[PBEsol on rescaled r2SCAN geometries] Cu (No. 225), Al_Cu–P_Cu defect pair, separated by 3.65 Å, their lattice sites by 3.57 Å, 4 host atoms adjacent to both, 108-site supercell (remark: the same calculation in r2SCAN missed its lab check on indium's pairs in Cu and Ag; may not be converged with the k-mesh): E_bind (> 0 attractive, < 0 repulsive) = -0.036 eV